Computed values

r2SCAN+rVV10 gives the etch step (*O)3Si(OH) + HCl(g) → (*O)3SiCl + H2O(g) (HCl replacing OH) on α-quartz SiO2(10-10) with 7.6 vicinal silanols per nm² (1.31 nm² slab model) a HOMO level of the slab before the etch step (E_vac = 0) of -8.50 eV, an energy of the lowest unoccupied state of the initial slab, referenced to vacuum of -2.06 eV and a μ⊥(TS) − μ⊥(initial surface) per cell, positive toward the vacuum of 0.17 e Å.